Compound, System, Method, Remark, log10 of the Ru(0001)/SiO2 uptake rate ratio at 150 °C, log10 of the Ru(0001)/SiO2 uptake rate ratio at 250 °C
bare Ru(0001) versus amorphous SiO2 with 4.1 OH per nm², "initial uptake of bis(ethylcyclopentadienyl)ruthenium after the inhibitor hexamethyldisilazane (100 Pa; a layer with a one-molecule gap in each cell wherever it stays), precursor at 10 Pa", transition-state theory on rev-vdW-DF2//r2SCAN+rVV10 (no better than guessing on published processes), "this method missed its lab check on sticking probabilities; first steps on ideal surfaces, not a film's selectivity; one patch of a glass that a learned potential made; the reference surface relaxed to a lower form; the slab has a lower form; this approach missed its lab check on selectivity; uptake on Ru(0001) may be too high; uptake on SiO2 may be too high", 28.0, 24.0